DFT results

| formula | symmetry | theory | energy of formation [eV per atom] |
|---|---|---|---|
| Ti3V10O16 | P1, #1 | r²SCAN+U | -2.51 |